Simulation summary

ordered Ta₀.₂Nb₀.₈P [C2/m, no. 12] / DFT (r2SCAN) / average P-site bond length (6 nearest neighbors): 2.548 angstrom
InAlSc₂Y₂P₆ [P2/m, no. 10] / DFT (r2SCAN) / average P-site bond length (6 nearest neighbors): 2.727 angstrom
Nb₄Ta₃P₇ [C2/m, no. 12] / DFT (PBEsol) / average P-site bond length (6 nearest neighbors): 2.549 angstrom
PNbSb₂O₁₀ [Pm, no. 6] / DFT (PBEsol) / average P-site bond length (6 nearest neighbors): 1.920 angstrom
P3Sb [Pm] / DFT (PBEsol) / average P-site bond length (6 nearest neighbors): 2.755 angstrom
Sc5Al2P7 [C2/m] / DFT (r2SCAN) / average P-site bond length (6 nearest neighbors): 2.631 angstrom